Computed values

formula & space group & functional & result \\
\hline
YScAl & #63 & DFT-r2SCAN & interband imaginary permittivity ε″ at 0.5 eV 26; interband imaginary permittivity ε″ at 0.75 eV 32; interband imaginary permittivity ε″ at 1 eV 17; interband imaginary permittivity ε″ at 1.25 eV 22; interband imaginary permittivity ε″ at 1.5 eV 26; interband imaginary permittivity ε″ at 2 eV 21 \\
Ca₂Cu₅Si₃ & #72 & DFT-r2SCAN & interband imaginary permittivity ε″ at 0.5 eV 133; interband imaginary permittivity ε″ at 0.75 eV 65; interband imaginary permittivity ε″ at 1 eV 39; interband imaginary permittivity ε″ at 1.25 eV 23; interband imaginary permittivity ε″ at 1.5 eV 17; interband imaginary permittivity ε″ at 2 eV 11 \\
Ti₂RhPt₆ & #12 & DFT-r2SCAN & interband imaginary permittivity ε″ at 0.5 eV 74; interband imaginary permittivity ε″ at 0.75 eV 60; interband imaginary permittivity ε″ at 1 eV 54; interband imaginary permittivity ε″ at 1.25 eV 54; interband imaginary permittivity ε″ at 1.5 eV 46; interband imaginary permittivity ε″ at 2 eV 34 \\
BaSrAl₂Ge₂ & #164 & DFT-r2SCAN & interband imaginary permittivity ε″ at 3 eV 14; interband imaginary permittivity ε″ at 5 eV 7.1 \\
TiPd₆Hg & #123 & DFT-r2SCAN & interband imaginary permittivity ε″ at 0.5 eV 42; interband imaginary permittivity ε″ at 0.75 eV 27; interband imaginary permittivity ε″ at 1 eV 26; interband imaginary permittivity ε″ at 1.25 eV 30; interband imaginary permittivity ε″ at 1.5 eV 40; interband imaginary permittivity ε″ at 2 eV 43 \\
AcScPd2Ga2 & P-3m1 & DFT-r2SCAN & interband imaginary permittivity ε″ at 3 eV 9.5; interband imaginary permittivity ε″ at 5 eV 7.3 \\
Hf₂PtGe₂ & #12 & DFT-r2SCAN & interband imaginary permittivity ε″ at 3 eV 17; interband imaginary permittivity ε″ at 5 eV 11 \\
Mg2Rh & P-62m & DFT-r2SCAN & interband imaginary permittivity ε″ at 3 eV 12; interband imaginary permittivity ε″ at 5 eV 3.5 \\
MoAl & #227 & DFT-r2SCAN & interband imaginary permittivity ε″ at 3 eV 15; interband imaginary permittivity ε″ at 5 eV 13 \\
ZrGeSi & #63 & DFT-r2SCAN & interband imaginary permittivity ε″ at 0.5 eV 58; interband imaginary permittivity ε″ at 0.75 eV 42; interband imaginary permittivity ε″ at 1 eV 33; interband imaginary permittivity ε″ at 1.25 eV 29; interband imaginary permittivity ε″ at 1.5 eV 27; interband imaginary permittivity ε″ at 2 eV 30 \\
YZrMo₄ & #216 & DFT-r2SCAN & interband imaginary permittivity ε″ at 0.5 eV 80; interband imaginary permittivity ε″ at 0.75 eV 43; interband imaginary permittivity ε″ at 1 eV 44; interband imaginary permittivity ε″ at 1.25 eV 43; interband imaginary permittivity ε″ at 1.5 eV 49; interband imaginary permittivity ε″ at 2 eV 37 \\
LaYbOs2Si2 & P4mm & DFT-r2SCAN & interband imaginary permittivity ε″ at 3 eV 11; interband imaginary permittivity ε″ at 5 eV 8.6 \\
Pd₅CuZn₄ & #123 & DFT-r2SCAN & interband imaginary permittivity ε″ at 3 eV 8.6; interband imaginary permittivity ε″ at 5 eV 6.2 \\
Ti₃AuC & #63 & DFT-r2SCAN & interband imaginary permittivity ε″ at 3 eV 12; interband imaginary permittivity ε″ at 5 eV 8.8 \\
MgNi₂Ge₂ & #139 & DFT-r2SCAN & interband imaginary permittivity ε″ at 0.5 eV 55; interband imaginary permittivity ε″ at 0.75 eV 39; interband imaginary permittivity ε″ at 1 eV 35; interband imaginary permittivity ε″ at 1.25 eV 29; interband imaginary permittivity ε″ at 1.5 eV 19; interband imaginary permittivity ε″ at 2 eV 12 \\
Sc3Pd2In3 & P-62m & DFT-r2SCAN & interband imaginary permittivity ε″ at 3 eV 12; interband imaginary permittivity ε″ at 5 eV 8.7 \\
YRhPtSi₂ & #119 & DFT-r2SCAN & interband imaginary permittivity ε″ at 3 eV 9.6; interband imaginary permittivity ε″ at 5 eV 7.5 \\
YSc₂S₂ & #166 & DFT-r2SCAN & interband imaginary permittivity ε″ at 3 eV 5.7; interband imaginary permittivity ε″ at 5 eV 4.6 \\
LaAuGaAl₂ & #44 & DFT-r2SCAN & interband imaginary permittivity ε″ at 3 eV 17; interband imaginary permittivity ε″ at 5 eV 7.5 \\
Cu₄Zn₂Ga₃ & #12 & DFT-r2SCAN & interband imaginary permittivity ε″ at 3 eV 14; interband imaginary permittivity ε″ at 5 eV 5.6 \\
Ca₂MgPd₄Ge₃ & #115 & DFT-r2SCAN & interband imaginary permittivity ε″ at 0.5 eV 77; interband imaginary permittivity ε″ at 0.75 eV 47; interband imaginary permittivity ε″ at 1 eV 29; interband imaginary permittivity ε″ at 1.25 eV 21; interband imaginary permittivity ε″ at 1.5 eV 19; interband imaginary permittivity ε″ at 2 eV 9.8 \\
Pd₃Te₂Se₆ & #148 & DFT-r2SCAN & interband imaginary permittivity ε″ at 0.5 eV 50; interband imaginary permittivity ε″ at 0.75 eV 23; interband imaginary permittivity ε″ at 1 eV 13; interband imaginary permittivity ε″ at 1.25 eV 16; interband imaginary permittivity ε″ at 1.5 eV 13; interband imaginary permittivity ε″ at 2 eV 14 \\
Li₂PdH₅ & #63 & DFT-r2SCAN & interband imaginary permittivity ε″ at 3 eV 0.44; interband imaginary permittivity ε″ at 5 eV 6.0 \\
Nb₄Ge₂C & #55 & DFT-r2SCAN & interband imaginary permittivity ε″ at 0.5 eV 47; interband imaginary permittivity ε″ at 0.75 eV 33; interband imaginary permittivity ε″ at 1 eV 29; interband imaginary permittivity ε″ at 1.25 eV 27; interband imaginary permittivity ε″ at 1.5 eV 25; interband imaginary permittivity ε″ at 2 eV 22 \\